Simulation summary

We ran r2SCAN on HSE06 geometries on In substituting for Sn in rutile SnO$_2$ (charge +1, spin 1, about C2v symmetry, nucleus: Sn with 6 O at 2.06 to 2.07 Å, 3.73 Å from the atom with the most spin, mean of 2 alike) and found that its N↑ − N↓ in the atom's Voronoi cell is -0.001 electrons.
When the gas-phase ligand-exchange reaction ReF$_6$ + SiH$_2$Cl$_2$ → ReClF$_5$ + SiH$_2$ClF is calculated with ωB97X-D3(BJ), the Re–Cl internuclear separation for the new bond in the first-listed product is 2.24 angstrom, the Mayer bond order (MBO) of the newly formed Re–Cl bond in the first product is 1.22, the charge on Re in the first product from Hirshfeld population analysis is 0.84 e, the d(Si–F) of the new bond in the second product is 1.59 angstrom, the Mayer bond order between the newly bonded Si and F atoms in the second product is 1.11 and the Hirshfeld partial charge q(Si) in the second product is 0.44 e.
When the reaction Al* + F* + SiCl4(g) → AlCl* + SiFCl3(g) at a top Al atom (originally bonded to 3 F and 3 O) on fluorinated alpha-Al$_2$O$_3$(0001), 10.2 F/nm² (in a rebuilt form of the surface, 1.37 nm² cell) is calculated with HSE06-D3(BJ)//r2SCAN+rVV10 (remark: not checked against measurements; the surface has many rebuilt forms, and lower ones may exist), the ligand-uptake reaction energy is -0.57 eV.
We ran LAK on r2SCAN geometries on an O atom (bonded to 2 In and 2 Ga at 1.88 to 2.26 Å) in a-In–Ga–Zn–O with cation ratio In:Ga:Zn = 2:3:1 (defect-free, quenched sample 3) (remark: such values missed their lab check; a learned potential made the glass) and found that its ¹⁷O quadrupolar coupling constant C_Q is 2.96 MHz.